Q: What does LDA give for NiMnInAl (space group P4/mmm)?
A: The volume is 13.4 Å³ per atom.

Task: estimate the rev-vdW-DF2 result for ZnPbS$_2$ (space group R-3m) (biaxial ε$_∥$ = -1.5%, (0001) plane).
Answer: volume 25.2 Å³ per atom

Q: What does PBE give for MoCrO$_6$ (space group P4/mmm)?
A: The volume is 12.9 Å³ per atom.

Q: What does r2SCAN+D3(BJ) give for Mg$_4$SeTe$_3$ (space group Pmm2)?
A: The volume is 31.1 Å³ per atom.